DFT results

With r2SCAN+rVV10, we obtain for hexagonal sodium molybdenum nitride (NaMo2N3) in P63/mmc a volume of 10.4 Å³/atom.
With DFT-r2SCAN, we obtain for cubic LiAuZn2 intermetallic in Fm-3m a volume of 14.5 Å³/atom.
Calculations on rhombohedral potassium thallium indium sulfide (KTl6In7S14) in R-3 with DFT-r2SCAN yield a volume of 24.2 Å³/atom.
With DFT-r2SCAN, we obtain for Fe2OsBe2Si3 in P4/mmm a volume of 10.4 Å³/atom.